First-principles data

According to ωB97M-V/SMD//B3LYP-D4 with 12 explicit outer waters, H⁺ release from aqueous [Ni(C2H4NO2)(H2O)4]⁺ to form dissolved [Ni(C2H4NO2)(OH)(H2O)3] (ligand, in any protonation state: glycinate) (remark: this method missed its lab check; the method's mean absolute error on like measurements is 1.6 log units) has a pKa at 25 °C of 10.4 and a standard Gibbs energy of reaction at 25 °C of 59.3 kJ/mol.

According to ωB97M-V/SMD//B3LYP-D4 with no outer waters and a literature proton hydration energy, the aqueous-phase deprotonation reaction [CeO(H2O)6]²⁺ → [Ce(OH)3(H2O)4]⁺ + H⁺ (remark: this method missed its lab check; the method's mean absolute error on like measurements is 4.1 log units) has a pKa at 25 °C of 5.8 and a standard Gibbs energy of reaction at 25 °C of 33.2 kJ/mol.

At the ωB97M-V/SMD//B3LYP-D4 with no outer waters and a literature proton hydration energy level, the acid dissociation C4H14N3⁺ ⇌ C4H13N3 + H⁺ in water (ligand, in any protonation state: diethylenetriamine) (remark: this method missed its lab check; the method's mean absolute error on like measurements is 3.0 log units) shows a pKa at 25 °C of 9.9 and a standard Gibbs energy of reaction at 25 °C of 56.3 kJ/mol.

According to LC-ωPBE-D3(BJ)/SMD//B3LYP-D4 with no outer waters and a literature proton hydration energy, the acid–base equilibrium HSO4⁻ ⇌ H⁺ + SO4²⁻ in aqueous medium (ligand, in any protonation state: sulfate) (remark: the same calculation in ωB97M-V/SMD missed its lab check; the method's mean absolute error on like measurements is 3.8 log units) has a pKa at 25 °C of 8.3.

At the PBE0-D3(BJ)/SMD//B3LYP-D4 with no outer waters and a literature proton hydration energy level, the aqueous acid–base equilibrium [NbF4(OH)(H2O)] ⇌ H⁺ + [NbOF4(H2O)]⁻ (remark: the same calculation in ωB97M-V/SMD missed its lab check; the method's mean absolute error on like measurements is 4.1 log units) shows a pKa at 25 °C of -4.9.

According to ωB97M-V/SMD//B3LYP-D4 with 12 explicit outer waters plus a DLPNO-CCSD(T) correction found without them, the aqueous equilibrium [Ga(C3H3O4)(H2O)5]²⁺ ⇌ [Ga(C3H2O4)(H2O)4]⁺ + H2O + H⁺ (ligand, in any protonation state: malonate) (remark: the same calculation in ωB97M-V/SMD missed its lab check; the method's mean absolute error on like measurements is 1.9 log units) has a pKa at 25 °C of -5.1.

According to ωB97M-V/C-PCM//B3LYP-D4 with no outer waters and a literature proton hydration energy, the aqueous acid–base equilibrium [Pd(OH)4(H2O)2] ⇌ H⁺ + [Pd(OH)5(H2O)]⁻ (remark: the same calculation in ωB97M-V/SMD missed its lab check) has a pKa at 25 °C of 6.1.

According to ωB97M-V/SMD//B3LYP-D4 with 12 explicit outer waters plus a DLPNO-CCSD(T) correction found without them, the aqueous-phase deprotonation reaction [Sn(NH3)2(H2O)2]²⁺ → [Sn(NH3)2(OH)(H2O)]⁺ + H⁺ (remark: the same calculation in ωB97M-V/SMD missed its lab check; the method's mean absolute error on like measurements is 1.9 log units) has a pKa at 25 °C of 3.0.